Task: estimate the ωB97M-V//ωB97X-D3(BJ) result for the gas-phase dissociation SiMe2(NiPr2)⁻ → SiMe(NiPr2)⁻ + CH3 (remark: not checked against measurements).
Answer: energy change on dissociation at 0 K 3.22 eV

Task: estimate the ωB97M-V//ωB97X-D3(BJ) result for the gas-phase dissociation NiCl2(thf)⁻ → NiCl2⁻ + THF (thf: tetrahydrofuran) (remark: not checked against measurements).
Answer: energy change on dissociation at 0 K 0.17 eV

Task: estimate the ωB97M-V//ωB97X-D3(BJ) result for the gas-phase dissociation TiEtCl2⁻ (rearranged) → TiEtCl⁻ (rearranged) + Cl (remark: not checked against measurements; a ground state's spin is unsure).
Answer: energy change on dissociation at 0 K 5.62 eV

Q: What does ωB97M-V//ωB97X-D3(BJ) give for the gas-phase dissociation TaCl3(OiPr)⁻ → TaCl3 + OiPr⁻ (remark: not checked against measurements; spin-contaminated; a ground state's spin is unsure)?
A: The energy change on dissociation at 0 K is 4.40 eV.

Task: estimate the ωB97M-V//ωB97X-D3(BJ) result for the gas-phase dissociation GeMe2(OMe)⁺ → GeMe(OMe) + CH3⁺ (remark: not checked against measurements).
Answer: energy change on dissociation at 0 K 4.92 eV

Task: estimate the ωB97M-V//ωB97X-D3(BJ) result for the gas-phase dissociation Cu(acac)(NCMe)⁻ → Cu(acac)⁻ + MeCN (NCMe: acetonitrile, acac: acetylacetonato) (remark: not checked against measurements; the ion is at best metastable; a dipole-bound anion wouldn't show in this basis).
Answer: energy change on dissociation at 0 K 0.74 eV

Task: estimate the ωB97M-V//ωB97X-D3(BJ) result for the gas-phase dissociation AcOnBu⁻ (in loosely held pieces) → CH3CH2CH2CHOC(O)CH3⁻ + H (parent molecule: butyl acetate) (remark: not checked against measurements; the ion is at best metastable).
Answer: energy change on dissociation at 0 K 3.33 eV

Q: What does ωB97M-V//ωB97X-D3(BJ) give for the gas-phase dissociation MoCl2(NCMe)⁻ → MoCl(NCMe) + Cl⁻ (NCMe: acetonitrile) (remark: not checked against measurements; a ground state's spin is unsure)?
A: The energy change on dissociation at 0 K is 2.41 eV.